Relaxed structures from a DFT study of interstitial O near the interface of amorphous Al2O3 on amorphous SiO2

They can include metastable forms and reference structures, such as a clean host or a free molecule. Learned potentials proposed many of the starting structures, and made any amorphous part.

A periodic cell (Al52O149Si35), relaxed in r2SCAN:
236
Lattice="11 0 0 0 11 0 0 0 24.3453" pbc="T T T"
Al 2.374 8.389 0.019
Al 5.348 0.988 0.148
Al 2.501 2.904 0.133
O 2.878 6.329 0.178
Si 7.111 7.398 0.234
O 1.048 1.939 0.354
Si 8.897 5.143 0.4
O 4.185 8.671 0.371
O 4.067 2.148 0.512
Al 6.008 4.801 0.578
O 2.389 10.276 0.579
Al 0.891 0.201 0.76
Al 10.52 2.799 0.838
O 7.659 4.337 1.144
O 9.446 1.527 1.175
O 6.058 6.53 1.174
Al 9.843 7.763 1.202
O 8.077 8.3 1.228
O 9.553 6.035 1.627
Al 3.838 9.987 1.608
O 5.133 0.178 1.75
O 1.849 7.977 1.671
O 2.638 3.707 1.758
Al 2.389 6.3 1.919
O 5.442 4.097 2.072
Al 4.169 2.947 2.179
O 10.921 3.536 2.389
O 0.633 10.848 2.504
Al 8.516 1.259 2.568
O 10.513 8.519 2.582
Al 7.411 9.085 2.822
O 7.501 10.828 2.774
O 1.188 5.53 2.937
Al 5.436 6.768 2.912
O 5.799 8.458 2.946
Al 1.259 9.168 2.864
Al 7.14 4.101 2.996
Al 10.322 5.144 2.977
O 7.096 2.264 3.104
Al 1.518 3.681 3.192
O 3.689 6.428 3.174
O 3.068 9.846 3.175
Al 5.934 0.859 3.26
O 4.426 1.991 3.631
O 8.769 4.378 3.683
Al 0.337 0.864 3.914
O 1.672 1.988 3.877
O 6.376 5.606 3.921
O 9.616 1.348 3.964
O 8.388 8.374 4.077
O 10.175 6.26 4.317
Al 10.2 7.987 4.32
O 2.767 4.065 4.431
O 0.985 8.532 4.503
Al 3.875 10.271 4.676
O 5.559 10.825 4.676
Al 3.043 5.75 4.777
Al 3.168 2.335 4.986
Al 9.144 5.184 5.341
Al 9.434 2.362 5.409
O 10.906 3.3 5.409
O 0.266 10.887 5.447
O 3.009 0.527 5.589
O 3.575 8.792 5.615
O 4.424 5.693 5.813
Al 6.237 5.933 5.754
Al 7.902 8.209 5.795
O 8.017 6.382 6.008
Al 1.883 8.321 5.962
O 8.404 3.64 6.057
O 2.011 6.581 6.124
O 6.118 7.724 6.149
O 7.994 10.036 6.096
Al 6.524 0.03 6.217
O 9.854 8.341 6.172
Al 9.715 10.415 6.435
Al 1.612 0.149 6.578
O 6.58 1.669 6.597
O 9.517 1.224 6.739
O 3.547 2.953 6.686
O 10.317 5.47 6.719
Al 4.75 8.522 6.89
Al 0.01 3.921 7.02
O 6.127 4.589 7.02
Al 7.144 3.164 7.156
Al 4.364 4.538 7.263
O 1.71 9.513 7.34
O 5.627 9.992 7.254
Al 9.84 6.898 7.616
O 1.293 1.45 7.7
O 1.575 4.232 7.686
Al 1.869 5.944 7.849
O 10.152 10.467 8.179
Al 10.534 1.302 8.331
Al 2.539 2.801 8.254
O 3.576 5.87 8.33
O 10.163 3.1 8.373
O 0.483 6.957 8.459
O 8.784 8.108 8.512
O 4.027 8.755 8.523
O 8.751 5.686 8.768
O 7.404 3.287 8.957
O 4.288 3.615 8.977
Al 2.463 9.411 8.995
Al 5.738 9.61 8.999
Al 8.96 9.701 9.219
O 7.354 10.395 9.306
Al 9.028 4.036 9.357
Al 7.776 6.991 9.423
O 6.261 7.925 9.64
O 5.092 0.137 9.7
Al 5.874 3.645 9.83
O 1.952 2.733 9.947
O 2.465 10.882 9.958
Al 3.762 5.322 10.12
O 10.868 1.021 10.173
O 1.787 5.461 10.183
Al 0.715 6.892 10.242
O 1.936 8.224 10.261
O 5.674 5.284 10.393
Al 6.706 0.653 10.498
Al 1.607 1.244 10.822
O 9.538 9.857 10.832
O 8.333 1.232 10.905
O 9.86 4.15 10.898
O 5.956 2.401 11.101
O 4.062 6.865 11.083
Al 4.066 10.855 11.097
Si 9.681 0.405 11.195
O 7.826 6.752 11.159
Al 5.907 6.965 11.242
O 10.364 7.264 11.202
Al 1.542 3.967 11.291
Si 2.998 7.993 11.549
O 3.366 4.146 11.672
O 3.77 9.321 11.815
O 5.855 10.921 11.931
O 3.105 0.967 12.086
O 0.969 2.361 12.208
O 7.651 3.974 12.202
Si 9.101 7.072 12.172
Si 9.231 4.28 12.392
Si 6.497 2.954 12.589
O 10.214 0.601 12.707
O 0.976 4.957 12.658
O 2.059 7.386 12.68
O 6.056 7.726 12.833
O 9.323 5.739 13.055
O 8.621 8.221 13.201
Si 10.809 1.984 13.322
O 5.372 3.858 13.32
Si 3.769 4.032 13.265
O 9.762 3.177 13.414
Si 6.143 0.242 13.492
O 6.923 1.682 13.498
Si 1.758 6.03 13.54
Si 3.28 1.117 13.72
Si 7.118 8.39 13.846
O 3.158 2.708 14.004
O 3.186 5.349 14.011
O 6.928 10.006 14.123
O 4.705 0.517 14.18
O 2.193 0.223 14.502
O 0.918 6.63 14.759
O 0.159 1.685 14.862
O 7.057 7.754 15.341
Si 1.069 0.59 15.614
O 10.247 5.141 16.144
Si 0.14 6.543 16.146
O 0.281 10.286 16.121
O 8.855 5.583 16.234
O 10.32 7.904 16.465
O 1.759 1.281 16.877
Si 6.71 7.934 16.904
O 5.198 7.41 17.144
Si 10.622 9.307 17.232
O 1.225 6.316 17.297
O 6.905 9.519 17.317
O 8.02 1.246 17.637
O 1.8 3.75 17.688
Si 8.496 5.602 17.854
O 7.5 6.875 17.869
O 9.326 9.993 17.887
O 3.06 8.396 17.96
Si 7.862 10.633 18.061
Si 1.871 2.22 18.161
O 7.94 4.084 18.166
Si 1.873 5.242 18.29
Si 4.118 7.209 18.301
O 3.412 5.739 18.384
O 0.569 9.01 18.504
Si 7.861 2.537 18.679
O 9.714 6.049 18.834
O 3.301 1.931 18.87
Si 2.063 9.007 19.067
O 0.735 1.81 19.265
O 6.399 2.246 19.34
O 2.471 10.507 19.428
O 7.261 10.753 19.581
O 1.032 5.22 19.685
O 4.68 7.406 19.831
O 8.973 2.395 19.875
Si 3.28 0.768 20
Si 6.271 0.88 20.223
Si 10.577 5.749 20.193
O 4.77 0.312 20.301
O 2.243 8.059 20.373
Si 0.783 1.485 20.869
O 9.598 4.726 20.969
Si 3.619 7.537 21.063
Si 9.491 3.162 21.221
O 2.374 1.336 21.251
O 10.868 6.855 21.309
O 0.013 0.16 21.354
O 10.989 2.673 21.623
O 6.596 1.248 21.73
O 3.397 6.176 21.895
O 4.213 8.643 22.084
O 9.906 9.019 22.099
O 8.455 2.902 22.434
Si 10.954 7.864 22.565
Si 10.124 10.537 22.572
O 8.725 0.303 22.774
Si 7.696 1.534 22.859
O 1.474 8.301 22.912
O 2.492 4.056 23.232
Si 3.436 5.351 23.286
Si 5.03 9.129 23.358
O 5.117 10.698 23.401
O 6.44 8.33 23.48
O 4.963 4.89 23.596
O 7.971 6.199 23.868
O 10.408 7.343 23.998
O 10.832 10.461 24.007
O 6.87 1.74 24.228
O 10.005 4.16 24.204

A periodic cell (Al52O149Si35, charge +1, net moment 1 μB), relaxed in r2SCAN:
236
Lattice="11 0 0 0 11 0 0 0 24.3453" pbc="T T T"
Al 5.375 1.036 0.136
Al 2.475 2.884 0.144
Al 2.345 8.489 0.052
Si 7.087 7.458 0.226
O 0.995 1.956 0.304
O 2.849 6.352 0.254
Si 8.854 5.204 0.407
O 4.15 8.783 0.369
O 4.088 2.192 0.479
Al 5.936 4.865 0.577
O 2.31 10.352 0.574
Al 0.766 0.239 0.736
Al 10.489 2.841 0.805
O 7.598 4.389 1.108
O 9.467 1.519 1.153
O 6.033 6.588 1.162
Al 9.81 7.794 1.231
O 8.056 8.358 1.216
Al 3.769 10.097 1.598
O 5.112 0.225 1.728
O 9.482 6.077 1.656
O 1.839 8.058 1.697
O 2.599 3.65 1.768
Al 2.348 6.383 1.955
O 5.395 4.151 2.073
Al 4.155 2.964 2.171
O 10.893 3.553 2.373
Al 8.494 1.291 2.532
O 0.571 10.898 2.49
O 10.487 8.57 2.587
Al 7.389 9.127 2.817
O 7.478 10.867 2.756
O 1.166 5.546 2.926
Al 5.418 6.813 2.909
Al 1.222 9.242 2.869
Al 7.109 4.142 2.976
Al 10.299 5.162 2.964
O 5.785 8.496 2.963
O 7.072 2.304 3.06
Al 5.92 0.892 3.242
Al 1.49 3.692 3.188
O 3.671 6.476 3.177
O 3.028 9.934 3.172
O 4.414 2.011 3.623
O 8.742 4.395 3.67
Al 0.296 0.909 3.905
O 9.573 1.38 3.945
O 1.646 2.006 3.89
O 6.364 5.646 3.908
O 8.37 8.414 4.067
O 10.148 6.293 4.292
Al 10.18 8.02 4.308
O 2.752 4.083 4.415
O 0.96 8.577 4.494
Al 3.046 5.762 4.747
Al 3.864 10.312 4.665
O 5.549 10.857 4.658
Al 3.152 2.353 4.971
Al 9.125 5.218 5.317
Al 9.394 2.404 5.377
O 10.871 3.334 5.368
O 0.238 10.922 5.431
O 3 0.553 5.593
O 3.563 8.823 5.589
Al 6.226 5.961 5.742
O 4.418 5.705 5.791
Al 7.879 8.242 5.777
Al 1.876 8.351 5.93
O 8.006 6.417 5.996
O 8.383 3.684 6.05
O 2.008 6.607 6.051
O 6.102 7.748 6.148
O 7.973 10.065 6.093
Al 6.504 0.062 6.193
O 9.839 8.367 6.154
Al 9.691 10.463 6.409
Al 1.591 0.17 6.557
O 6.559 1.7 6.585
O 9.488 1.269 6.714
O 3.542 2.973 6.666
O 10.324 5.505 6.677
Al 4.727 8.549 6.867
Al 10.988 3.946 6.981
O 6.115 4.626 7.026
Al 7.123 3.194 7.137
Al 4.352 4.557 7.235
O 5.596 10.027 7.226
O 1.687 9.529 7.318
Al 9.849 6.949 7.547
O 1.559 4.249 7.639
O 1.272 1.474 7.677
Al 1.867 5.96 7.735
Al 2.519 2.82 8.215
O 10.133 10.51 8.151
Al 10.513 1.341 8.297
O 10.15 3.137 8.346
O 3.55 5.894 8.291
O 0.52 6.995 8.371
O 8.789 8.142 8.477
O 4 8.78 8.505
O 8.742 5.704 8.689
O 7.379 3.304 8.941
O 4.251 3.636 8.958
Al 2.424 9.403 8.976
Al 5.711 9.641 8.956
Al 8.951 9.734 9.19
Al 9.001 4.068 9.309
Al 7.75 7.002 9.301
O 7.328 10.399 9.307
O 6.226 7.92 9.53
O 5.063 0.153 9.686
Al 5.839 3.656 9.793
O 1.937 2.748 9.911
O 2.426 10.874 9.942
O 10.839 1.075 10.148
Al 3.71 5.325 10.078
Al 0.742 6.879 10.131
O 1.78 5.449 10.15
O 5.623 5.296 10.344
O 1.913 8.227 10.279
Al 6.678 0.677 10.472
Al 1.583 1.263 10.779
O 9.546 9.912 10.796
O 8.294 1.261 10.896
O 9.788 4.183 10.869
O 7.793 6.736 11.041
O 10.357 7.241 11.024
O 5.931 2.439 11.092
O 4.008 6.869 11.082
Al 5.85 6.966 11.085
Al 4.013 10.841 11.059
Si 9.66 0.459 11.171
Al 1.527 3.974 11.256
Si 2.944 7.991 11.592
O 3.334 4.149 11.665
O 3.715 9.331 11.841
O 5.838 10.932 11.909
O 3.103 0.996 12.035
Si 9.108 7.075 11.975
O 0.955 2.389 12.17
O 7.61 4.033 12.245
Si 9.195 4.333 12.368
Si 6.451 3.007 12.576
O 0.922 4.976 12.597
O 6.055 7.856 12.622
O 10.17 0.673 12.695
O 2.03 7.394 12.768
O 8.696 8.377 12.864
O 9.28 5.83 12.985
Si 10.796 2.051 13.292
O 5.327 3.901 13.319
Si 3.719 4.025 13.256
O 9.761 3.26 13.404
Si 7.206 8.588 13.41
Si 6.098 0.3 13.457
O 6.863 1.732 13.498
Si 1.68 5.995 13.558
Si 3.244 1.098 13.669
O 3.141 2.682 13.989
O 3.109 5.315 14.026
O 6.964 10.057 14.041
O 4.662 0.48 14.163
O 2.117 0.186 14.376
O 0.195 1.787 14.828
O 0.77 6.397 14.816
O 7.481 7.695 14.914
Si 1.056 0.619 15.527
O 6.423 7.946 15.675
O 0.13 10.414 16.048
Si 0.087 6.477 16.256
O 9.888 5.398 16.476
O 10.463 7.957 16.493
O 1.9 1.204 16.755
Si 10.723 9.374 17.218
O 1.187 6.158 17.386
Si 6.802 7.765 17.38
O 7.957 6.709 17.546
O 8.187 1.123 17.686
O 1.566 3.577 17.743
O 5.483 6.955 17.7
O 7.014 9.332 17.703
Si 8.949 5.438 17.794
O 8.253 3.962 17.942
O 3.174 7.997 17.927
Si 1.839 2.039 18.116
O 9.438 9.883 18.054
O 0.849 9.203 18.34
Si 8.013 10.577 18.277
Si 1.809 5.045 18.362
O 3.393 5.4 18.463
Si 4.125 6.838 18.538
Si 8.057 2.495 18.632
O 3.253 1.923 18.902
Si 2.307 8.941 18.909
O 3.086 10.33 19.033
O 0.723 1.356 19.102
O 9.763 5.949 19.093
O 6.559 2.312 19.244
O 1.085 5.073 19.809
O 7.385 10.841 19.754
Si 3.406 0.645 19.893
O 9.098 2.399 19.887
O 4.562 7.168 20.056
Si 6.396 1.055 20.274
O 2.228 8.188 20.344
O 4.903 0.513 20.389
Si 10.67 5.608 20.402
Si 0.77 1.178 20.733
O 2.315 0.804 21.102
O 9.724 4.586 21.22
Si 3.471 7.574 21.195
O 10.716 0.115 21.311
Si 9.735 2.995 21.273
O 0.301 2.579 21.378
O 0.023 6.731 21.463
O 6.738 1.58 21.73
O 3.158 6.244 22.015
O 4.172 8.711 22.096
O 9.893 8.864 22.108
O 8.962 2.476 22.587
Si 0.017 7.821 22.639
Si 9.962 10.399 22.572
O 8.455 10.942 22.817
Si 7.793 1.41 22.934
O 1.515 8.37 22.908
O 2.437 4.065 23.276
O 5.158 10.775 23.345
Si 3.349 5.375 23.357
Si 5.011 9.207 23.355
O 6.399 8.374 23.472
O 4.904 4.955 23.584
O 7.983 6.288 23.859
O 10.747 10.453 23.964
O 10.524 7.35 24.098
O 9.967 4.23 24.22
O 6.942 1.719 24.267

A periodic cell (Al52O149Si35, charge +1, net moment 1 μB), relaxed in r2SCAN:
236
Lattice="11 0 0 0 11 0 0 0 24.3453" pbc="T T T"
O 7.099 1.627 0.004
Al 5.457 1.064 0.107
Al 2.506 2.864 0.054
O 0.956 2.036 0.203
Si 7.061 7.503 0.24
O 3.991 8.976 0.232
O 3.026 6.147 0.317
O 4.16 2.221 0.413
Si 8.81 5.253 0.409
Al 5.91 4.899 0.584
O 2.194 10.621 0.624
Al 0.489 0.406 0.823
Al 10.506 2.92 0.766
O 7.571 4.42 1.103
O 9.687 1.428 1.193
O 6.011 6.618 1.167
Al 9.826 7.812 1.189
O 8.069 8.394 1.198
O 1.832 8.165 1.567
Al 3.699 10.249 1.558
O 5.122 0.266 1.7
O 2.577 3.544 1.716
O 9.447 6.119 1.651
Al 2.361 6.486 1.873
Al 4.157 2.951 2.127
O 5.368 4.173 2.074
O 10.86 3.594 2.358
Al 8.523 1.294 2.501
O 10.493 8.557 2.566
O 0.501 10.918 2.56
O 7.493 10.884 2.731
O 1.165 5.594 2.808
Al 7.403 9.143 2.801
Al 1.204 9.276 2.846
Al 10.295 5.212 2.94
Al 5.387 6.852 2.912
O 7.088 2.321 3.001
Al 7.085 4.17 2.97
O 5.803 8.52 2.95
Al 1.496 3.73 3.11
O 3.013 9.977 3.14
Al 5.927 0.912 3.226
O 3.63 6.574 3.18
O 4.402 2.026 3.605
O 8.717 4.452 3.649
O 1.606 2.057 3.889
O 6.318 5.664 3.91
Al 0.261 0.954 3.96
O 9.53 1.407 3.959
O 8.375 8.422 4.056
O 10.175 6.295 4.307
Al 10.176 8.028 4.298
O 2.731 4.135 4.36
O 0.948 8.607 4.473
Al 3.838 10.346 4.646
O 5.534 10.875 4.638
Al 3.012 5.813 4.725
Al 3.112 2.395 4.944
Al 9.099 5.219 5.303
Al 9.329 2.381 5.421
O 10.815 3.284 5.422
O 0.198 10.945 5.465
O 2.962 0.581 5.577
O 3.531 8.853 5.568
Al 6.184 5.976 5.739
O 4.366 5.752 5.799
Al 7.85 8.248 5.756
Al 1.847 8.38 5.92
O 8.315 3.689 6.03
O 7.979 6.425 5.986
O 1.954 6.634 6.049
O 6.072 7.765 6.127
O 7.937 10.061 6.089
Al 6.472 0.066 6.188
O 9.815 8.373 6.155
Al 9.658 10.441 6.436
Al 1.567 0.193 6.567
O 6.516 1.708 6.569
O 3.466 3.014 6.643
O 10.271 5.493 6.687
O 9.415 1.244 6.752
Al 4.689 8.558 6.848
Al 10.923 3.931 7.014
O 6.05 4.639 7.021
Al 7.059 3.207 7.133
Al 4.282 4.583 7.23
O 5.552 10.038 7.22
O 1.648 9.543 7.312
Al 9.787 6.945 7.544
O 1.222 1.479 7.699
O 1.488 4.26 7.663
Al 1.782 5.974 7.73
Al 2.461 2.838 8.227
O 10.088 10.491 8.184
Al 10.457 1.326 8.322
O 3.459 5.886 8.303
O 10.077 3.121 8.37
O 0.435 6.996 8.392
O 8.743 8.136 8.49
O 3.944 8.78 8.487
O 8.684 5.694 8.706
O 7.301 3.307 8.943
O 4.171 3.619 8.946
Al 5.656 9.635 8.948
Al 2.367 9.402 8.974
Al 8.896 9.723 9.218
Al 8.928 4.056 9.329
Al 7.707 7.001 9.322
O 7.271 10.388 9.319
O 6.165 7.901 9.494
O 5.003 0.134 9.691
Al 5.753 3.645 9.793
O 1.853 2.758 9.923
O 2.365 10.878 9.935
Al 3.604 5.322 10.09
O 10.768 1.051 10.176
O 1.673 5.46 10.187
Al 0.63 6.891 10.161
O 5.523 5.284 10.345
O 1.817 8.237 10.277
Al 6.611 0.66 10.488
Al 1.518 1.264 10.784
O 9.454 9.89 10.844
O 8.225 1.247 10.925
O 9.726 4.168 10.886
Al 5.748 6.964 11.04
O 5.849 2.423 11.089
O 7.706 6.744 11.064
O 3.909 6.88 11.052
O 10.262 7.252 11.103
Al 3.941 10.836 11.059
Si 9.588 0.441 11.207
Al 1.427 3.977 11.277
Si 2.849 7.994 11.589
O 3.244 4.158 11.672
O 3.605 9.34 11.851
O 5.755 10.924 11.923
O 3.036 1.009 12.024
Si 8.998 7.059 12.044
O 0.877 2.381 12.186
O 7.532 4.005 12.229
Si 9.115 4.303 12.38
O 5.901 7.894 12.538
Si 6.367 2.99 12.575
O 0.836 4.958 12.644
O 10.106 0.654 12.729
O 1.943 7.382 12.766
O 9.186 5.788 13.015
O 8.52 8.277 13.032
Si 10.728 2.039 13.317
O 5.246 3.89 13.314
Si 3.637 4.03 13.26
O 9.669 3.227 13.418
Si 6.001 0.292 13.474
O 6.776 1.719 13.506
Si 6.997 8.547 13.452
Si 1.6 5.995 13.58
Si 3.155 1.106 13.658
O 3.052 2.688 13.989
O 3.037 5.321 14.039
O 6.821 10.029 14.081
O 4.564 0.488 14.17
O 2.019 0.186 14.342
O 0.7 6.42 14.844
O 0.137 1.802 14.859
O 6.663 7.609 14.922
Si 1.009 0.628 15.535
O 7.579 7.934 15.831
O 0.077 10.447 16.101
Si 0.085 6.489 16.317
O 9.799 5.512 16.541
O 10.536 7.979 16.639
O 1.924 1.182 16.731
Si 10.796 9.416 17.315
O 1.214 6.069 17.381
O 5.561 7.092 17.409
Si 7.001 7.76 17.487
O 8.294 1.095 17.786
O 1.65 3.522 17.779
O 3.21 7.953 17.801
O 7.115 9.331 17.846
O 8.371 3.922 18.033
Si 9.028 5.412 17.962
Si 1.898 1.974 18.121
O 7.968 6.651 18.072
O 9.545 9.871 18.232
Si 1.956 5.006 18.329
O 3.545 5.381 18.257
Si 4.254 6.838 18.339
O 1.011 9.326 18.35
Si 8.114 10.568 18.413
Si 8.168 2.466 18.723
O 3.313 1.829 18.896
Si 2.459 8.915 18.855
O 3.374 10.224 18.998
O 0.782 1.268 19.092
O 10.014 5.797 19.165
O 6.661 2.322 19.317
O 1.371 5.058 19.846
Si 3.526 0.555 19.879
O 4.691 7.123 19.88
O 7.471 10.863 19.878
O 9.205 2.362 19.981
O 2.368 8.122 20.265
Si 6.484 1.09 20.366
O 4.987 0.575 20.479
Si 10.933 5.506 20.464
Si 0.853 1.024 20.715
O 2.384 0.591 21.048
Si 3.652 7.542 21.084
Si 9.919 2.904 21.347
O 10.012 4.49 21.318
O 10.768 10.998 21.307
O 0.466 2.428 21.403
O 0.206 6.682 21.485
O 6.849 1.656 21.808
O 4.321 8.753 21.925
O 3.338 6.288 22.014
O 9.898 8.766 22.113
Si 0.083 7.781 22.633
Si 9.994 10.303 22.567
O 9.159 2.363 22.67
O 1.535 8.463 22.839
O 8.495 10.871 22.802
Si 7.912 1.365 22.978
O 2.555 4.03 23.162
Si 3.474 5.339 23.323
Si 4.984 9.281 23.277
O 5.2 10.847 23.276
O 5.04 4.904 23.487
O 6.342 8.432 23.529
O 7.972 6.351 23.858
O 10.761 10.361 23.987
O 10.616 7.316 24.103
O 9.908 4.274 24.206
Al 2.166 8.926 24.336

A periodic cell (Al52O149Si35, charge +1, net moment 1 μB), relaxed in r2SCAN:
236
Lattice="11 0 0 0 11 0 0 0 24.3453" pbc="T T T"
Al 2.397 8.402 0.031
Al 5.365 1 0.124
Al 2.511 2.906 0.132
O 2.884 6.339 0.185
Si 7.136 7.411 0.229
O 1.059 1.949 0.362
Si 8.915 5.152 0.404
O 4.202 8.702 0.353
O 4.087 2.161 0.502
Al 6.013 4.809 0.569
O 2.382 10.287 0.589
Al 0.879 0.211 0.741
Al 10.533 2.809 0.835
O 7.667 4.345 1.133
O 9.461 1.533 1.17
O 6.08 6.538 1.163
Al 9.857 7.76 1.212
O 8.098 8.306 1.232
O 9.557 6.037 1.645
Al 3.838 10.011 1.597
O 5.143 0.189 1.73
O 1.867 7.987 1.682
O 2.648 3.704 1.763
Al 2.392 6.307 1.916
O 5.45 4.108 2.069
Al 4.184 2.948 2.171
O 10.932 3.543 2.395
Al 8.515 1.262 2.55
O 0.621 10.859 2.493
O 10.519 8.527 2.585
Al 7.419 9.09 2.809
O 7.503 10.832 2.769
Al 5.447 6.769 2.895
Al 1.26 9.187 2.852
Al 7.143 4.104 2.984
Al 10.333 5.145 2.988
O 1.212 5.536 2.97
O 5.813 8.456 2.953
O 7.096 2.268 3.094
Al 5.937 0.858 3.244
Al 1.53 3.675 3.19
O 3.702 6.428 3.158
O 3.069 9.866 3.169
O 4.427 1.99 3.628
O 8.769 4.372 3.692
Al 0.324 0.869 3.905
O 1.664 1.987 3.895
O 6.379 5.611 3.923
O 9.601 1.347 3.96
O 8.393 8.389 4.078
O 10.171 6.265 4.327
Al 10.199 7.994 4.31
O 2.774 4.057 4.439
O 0.973 8.561 4.498
Al 3.027 5.753 4.735
Al 3.869 10.279 4.668
O 5.555 10.82 4.662
Al 3.17 2.33 4.983
Al 9.13 5.187 5.335
Al 9.404 2.371 5.391
O 10.875 3.309 5.4
O 0.25 10.896 5.45
O 3.009 0.528 5.601
O 3.563 8.8 5.611
Al 6.217 5.943 5.743
O 4.397 5.715 5.801
Al 7.883 8.216 5.779
Al 1.874 8.333 5.943
O 8.008 6.392 6.012
O 8.377 3.647 6.071
O 1.98 6.589 6.082
O 7.975 10.035 6.108
Al 6.502 0.027 6.198
O 6.108 7.728 6.17
O 9.842 8.341 6.18
Al 9.698 10.426 6.421
Al 1.602 0.149 6.572
O 6.538 1.667 6.577
O 9.491 1.232 6.731
O 3.536 2.957 6.7
O 10.299 5.469 6.73
Al 4.728 8.526 6.887
Al 10.988 3.915 7.007
O 6.09 4.606 7.027
Al 7.085 3.164 7.124
Al 4.323 4.567 7.245
O 5.596 10.005 7.25
O 1.686 9.507 7.341
Al 9.806 6.927 7.569
O 1.269 1.445 7.703
O 1.549 4.234 7.679
Al 1.828 5.953 7.774
Al 2.509 2.802 8.241
O 10.114 10.47 8.177
Al 10.505 1.298 8.315
O 3.524 5.905 8.311
O 10.143 3.098 8.369
O 0.456 6.959 8.444
O 8.748 8.11 8.517
O 4.003 8.763 8.529
O 8.676 5.689 8.725
O 7.345 3.269 8.94
O 4.236 3.667 8.999
Al 2.426 9.385 8.997
Al 5.691 9.642 8.987
Al 8.908 9.713 9.196
Al 8.957 4.041 9.258
O 7.31 10.42 9.318
Al 7.696 6.986 9.36
O 6.213 7.945 9.639
O 5.042 0.145 9.722
Al 5.83 3.671 9.819
O 1.925 2.713 9.94
O 2.421 10.846 9.973
Al 3.711 5.335 10.093
O 10.817 0.998 10.177
O 1.766 5.434 10.182
Al 0.719 6.862 10.201
O 1.899 8.208 10.296
O 5.656 5.323 10.378
Al 6.659 0.665 10.518
Al 1.572 1.221 10.808
O 9.729 4.174 10.835
O 9.477 9.82 10.834
O 8.292 1.216 10.97
O 5.913 2.445 11.114
O 7.832 6.785 11.121
O 3.995 6.856 11.122
Al 4.014 10.825 11.114
Si 9.645 0.374 11.209
Al 5.83 7 11.209
O 10.405 7.207 11.243
Al 1.538 3.944 11.276
Si 2.923 7.976 11.618
O 3.317 4.148 11.704
O 3.7 9.307 11.878
O 5.799 10.94 11.946
O 3.07 0.968 12.078
Si 9.066 7.257 12.056
O 0.93 2.353 12.187
O 7.551 4.031 12.278
Si 9.138 4.132 12.3
Si 6.383 2.987 12.621
O 0.844 4.941 12.588
O 10.209 0.562 12.716
O 1.98 7.36 12.758
O 6.061 7.777 12.773
O 9.258 5.734 13.025
O 8.616 8.257 13.199
Si 10.802 1.951 13.316
Si 3.673 4.029 13.305
O 9.711 3.132 13.369
O 5.285 3.908 13.361
Si 6.084 0.266 13.506
O 6.831 1.724 13.522
Si 1.592 5.977 13.556
Si 3.226 1.092 13.714
Si 7.079 8.442 13.823
O 3.102 2.678 14.015
O 3.006 5.299 14.061
O 6.923 10.049 14.104
O 4.644 0.49 14.197
O 8.608 5.684 14.221
O 2.111 0.2 14.45
O 0.587 6.415 14.725
O 0.152 1.744 14.862
O 7.009 7.765 15.273
Si 1.059 0.632 15.614
Si 10.985 6.539 16.212
O 0.222 10.386 16.151
O 10.337 8.004 16.44
O 9.817 5.434 16.461
O 1.849 1.314 16.814
Si 6.86 7.861 16.879
O 1.178 6.287 17.248
O 5.402 7.284 17.253
O 7.083 9.433 17.324
Si 10.679 9.351 17.272
O 7.813 6.739 17.548
O 8.158 1.196 17.612
O 1.722 3.747 17.652
Si 8.844 5.527 17.778
O 3.205 8.32 17.915
O 8.2 4.025 17.968
Si 1.881 2.225 18.131
O 9.438 9.978 18.065
Si 7.962 10.603 18.099
Si 1.876 5.238 18.246
O 3.432 5.684 18.279
Si 4.218 7.112 18.305
O 0.72 8.991 18.433
Si 8.012 2.527 18.605
O 3.309 2.01 18.863
O 9.763 6.086 18.992
Si 2.212 8.997 18.989
O 0.751 1.721 19.201
O 6.522 2.297 19.234
O 2.639 10.512 19.24
O 7.292 10.783 19.573
O 1.118 5.23 19.685
Si 3.336 0.782 19.926
O 9.057 2.427 19.862
O 4.723 7.274 19.851
O 4.838 0.405 20.241
Si 6.336 0.967 20.168
Si 10.686 5.734 20.282
O 2.334 8.111 20.34
Si 0.799 1.391 20.809
O 9.73 4.7 21.067
Si 3.662 7.522 21.062
O 2.383 1.208 21.19
Si 9.593 3.13 21.238
O 10.955 0.106 21.276
O 0.018 6.825 21.387
O 0.092 2.612 21.589
O 6.631 1.371 21.674
O 3.371 6.19 21.911
O 4.293 8.633 22.05
O 9.921 8.96 22.119
O 8.589 2.83 22.463
Si 10.1 10.502 22.532
Si 0.026 7.87 22.604
O 8.665 0.211 22.727
Si 7.726 1.513 22.836
O 1.532 8.367 22.909
O 2.495 4.063 23.239
Si 3.435 5.358 23.291
Si 5.061 9.149 23.34
O 5.139 10.721 23.362
O 6.473 8.358 23.49
O 4.967 4.904 23.592
O 8.018 6.226 23.868
O 10.51 7.348 24.046
O 10.833 10.508 23.955
O 6.897 1.731 24.204
O 10.032 4.18 24.216
